Calculations on Hg3SSe2 (P3m1) (-0.8% uniaxial strain along [11-20]) with PET-MAD-S 1.6 (machine-learned potential) yield a mean atomic volume of 28.5 Å³ per atom.

Calculations on PbSc$_2$SnO$_6$ (R3) with B1WC yield a mean atomic volume of 12.8 Å³ per atom.

Calculations on alpha-nitrogen (Pa$\bar{3}$) (P = 1 GPa) with vdW-DF3-opt1 yield a mean atomic volume of 17.2 Å³ per atom.

With GFN1-xTB (tight binding), we obtain for In5N4P (R3m) (-2.25% uniaxial strain along [0001]) a mean atomic volume of 18.9 Å³ per atom.

Calculations on AgGeSeS2 (C2/m) with optB88-vdW yield a mean atomic volume of 23.8 Å³ per atom.

With PET-OMAD-S (machine-learned potential), we obtain for ZnGa$_3$Al$_4$ (Imm2) a mean atomic volume of 16.9 Å³ per atom.

With PET-MAD-S 1.6 (machine-learned potential), we obtain for Cs$_2$CaMgAs$_2$ (P$\bar{4}$m2) a mean atomic volume of 33.9 Å³ per atom.

Calculations on PdO$_2$F (C222$_1$) with LDA yield a mean atomic volume of 10.7 Å³ per atom.

Calculations on Cd$_2$Zn$_3$S$_2$Te$_3$ (R3m) (+1.6% biaxial strain parallel to (0001)) with HSE06 yield a mean atomic volume of 28.2 Å³ per atom.

Calculations on Ti2CuAg3 (P-6m2) (-0.75% biaxial strain in the (11-20) plane) with HSE03 yield a mean atomic volume of 16.1 Å³ per atom.

Calculations on TiVGe (Ima2) with r2SCAN+D3(BJ) yield a mean atomic volume of 14.7 Å³ per atom.

With GGA-PBEsol, we obtain for Li$_4$BrCl$_3$ (Amm2) a mean atomic volume of 22.1 Å³ per atom.